Calculated properties

Within r2SCAN ΔSCF on r2SCAN+rVV10 geometries, a surface Rh atom (bonded to 9 Rh, and to Cl and Nb of the adsorbate; 0.1 Å above the adsorbate-free surface's top heavy atom; one of 2 alike) beside reacted NbCl5 (split into Cl4Nb (on Rh) and Cl (on Rh)) on uncovered (111) face of rhodium (coverage 1.01 per nm²) (remark: its lab check passed, but had no case like this; other products may be lower) is found to have a Rh 3d5/2 core-level binding energy relative to E_F (calibrated against one experimental peak) of 306.95 eV, a Rh 3d5/2 CLS relative to the substrate component of -0.27 eV, an initial-state component of the Rh 3d5/2 binding energy shift with respect to the substrate line of -0.38 eV and a Rh 3d5/2 XPS shift due to final-state effects, measured from the substrate's own peak of 0.11 eV.